Calculated properties

Ni3Zn2Ga (P4/mmm) by r2SCAN meta-GGA -> width of the energy range where the principal components of Re ε differ in sign 0.00 eV, average interband ε₂ between 800 and 2500 nm 20
Zr3Ni4 (R-3, No. 148) by r2SCAN meta-GGA -> average volume per atom 15.4 A^3/atom
MnFeSi4 (P4/mmm, No. 123) by r2SCAN meta-GGA -> density of states at the Fermi level 0.34 per eV per atom
Rb3Pm2DyTe6 (C2/m, No. 12) by r²SCAN+rVV10 -> b-axis hole effective mass 0.38 mₑ, a-axis hole mass mh,a 0.38 mₑ, mh* (⊥ ab plane) 2.4 mₑ
Cs2Pt(CO3)2 (C2/m, No. 12) by r2SCAN meta-GGA -> C–O nearest-neighbor distance 1.24 Å, Pt–O nearest-neighbor distance 2.04 Å, Cs–O nearest-neighbor distance 3.02 Å
LaCuMg2Se4 (Cmcm, No. 63) by r²SCAN shifted to the HSE06 gap -> refractive index n (λ → ∞) 2.67, high-frequency dielectric constant ε∞ 7.13, index of refraction at 589 nm 2.93, long-wavelength birefringence 0.099, refractive-index anisotropy at 589 nm 0.144, direct absorption onset at α = 1 μm⁻¹ 2.37 eV
SnSeS (Pmn21) by r²SCAN+rVV10 -> elastic tensor component C11 121 GPa, elastic tensor component C12 32.3 GPa, elastic tensor component C13 10.9 GPa, elastic tensor component C22 122 GPa, elastic tensor component C23 11.2 GPa, elastic tensor component C33 26.9 GPa
LiBaVCl6 (P312, No. 149) by r²SCAN+U+rVV10 -> E_hull 53 meV atom⁻¹, mass density 2.86 g/cc
CsCl-type HfPt by r2SCAN meta-GGA -> N(EF) with SOC 0.70 per eV per atom, atomization energy per atom with SOC 6.58 eV per atom
YAuOSe (Cmme, No. 67) by r²SCAN shifted to the HSE06 gap -> refractive index along the a axis at 589 nm 3.49, RI at 589 nm (along b) 4.30, refractive index along the c axis at 589 nm 3.01
Sc2PtAl (P4/mmm, No. 123) by r2SCAN meta-GGA -> real relative permittivity (n² − k²) at 633 nm -2.5, optical dielectric constant (imaginary part, 633 nm) 19
AgGa5Al6 (C2/m, No. 12) by r2SCAN meta-GGA -> absorptive part of the interband relative permittivity at 3 eV 7.1, absorptive part of the interband relative permittivity at 5 eV 1.5
La3Sn5 (Cmcm, No. 63) by r2SCAN meta-GGA -> real relative permittivity (n² − k²) at 633 nm 2.7, optical dielectric constant (imaginary part, 633 nm) 25
Cu2PdO4 (C2/m) by r²SCAN+U -> total magnetic moment per atom 0.00 μ_B/atom
SrSnTe2 (P4/mmm) by HSE06 hybrid DFT -> calculated E_gap 0.72 eV
CsSn (P-43n, No. 218) by r2SCAN meta-GGA -> average Bader charge of Cs 0.70 e, average Bader charge of Sn -0.70 e